DFT results

When ordered Na$_{1.5}$Li$_{0.5}$ZrSe$_3$ (space group C2/m, no. 12) is calculated with r2SCAN, the number of 4d electrons per zirconium atom in filled states is 2.6, the number of 4p electrons per selenium atom in filled states is 4.9 and the band center ε_4p − E$_{VBM}$ of occupied Se states is -1.99 eV. When Au$_3$YLa (space group Cmcm, no. 63) is calculated with r2SCAN, the number of 5d electrons per lanthanum atom in filled states is 2.2, the La 5d-band center vs. E$_F$ (occupied states) is -2.60 eV, the number of 4f electrons per lanthanum atom in filled states is 0.2, the La 4f-band center vs. E$_F$ (occupied states) is -2.34 eV, the number of 4d electrons per yttrium atom in filled states is 2.1 and the Y 4d-band center vs. E$_F$ (occupied states) is -2.56 eV. We ran r2SCAN+rVV10 on U$_2$CeCs$_3$S$_6$ (space group C2/m, no. 12) and found that its number of 5p electrons per cesium atom in filled states is 6.0, its band center ε_5p − E$_{VBM}$ of occupied Cs states is -10.22 eV, its number of 5d electrons per cerium atom in filled states is 1.7, its number of 4f electrons per cerium atom in filled states is 1.2, its band center ε_4f − E$_{VBM}$ of occupied Ce states is -0.62 eV and its number of 6d electrons per uranium atom in filled states is 1.9. When ZrNaRbTe$_3$ (space group C2/c, no. 15) is calculated with r2SCAN+rVV10, the number of 4p electrons per rubidium atom in filled states is 6.0, the band center ε_4p − E$_{VBM}$ of occupied Rb states is -11.23 eV, the number of 4d electrons per zirconium atom in filled states is 2.8, the number of 5s electrons per tellurium atom in filled states is 1.8, the band center ε_5s − E$_{VBM}$ of occupied Te states is -10.37 eV and the number of 5p electrons per tellurium atom in filled states is 4.8.